{"formula": "Al8 Au5 La2 Si2", "sg": "Cmmm", "xc": "DFT-r2SCAN", "formation energy from the elements [eV atom⁻¹]": -0.67}
{"formula": "Ba2YTaS6", "sg": "R-3m", "xc": "r2SCAN+rVV10", "formation energy from the elements [eV atom⁻¹]": -1.97}
{"formula": "Cr1 Cu1 K1 S1 Se2", "sg": "P21/m", "xc": "DFT-r2SCAN", "formation energy from the elements [eV atom⁻¹]": -0.87}
{"formula": "Ag1 Mg14 Sc1", "sg": "P4/mmm", "xc": "DFT-r2SCAN", "formation energy from the elements [eV atom⁻¹]": -0.01}
{"formula": "Ce2 H2 Pb1", "sg": "I4/mmm", "xc": "DFT-r2SCAN", "formation energy from the elements [eV atom⁻¹]": -0.74}
{"formula": "Nb1 Ta6 W5", "sg": "Immm", "xc": "DFT-r2SCAN", "formation energy from the elements [eV atom⁻¹]": -0.08}
{"formula": "Ce6 Mg23 Si1", "sg": "Fm-3m", "xc": "DFT-r2SCAN", "formation energy from the elements [eV atom⁻¹]": -0.13}
{"formula": "As2 Cr1 Zr6", "sg": "P-62m", "xc": "DFT-r2SCAN", "formation energy from the elements [eV atom⁻¹]": -0.64}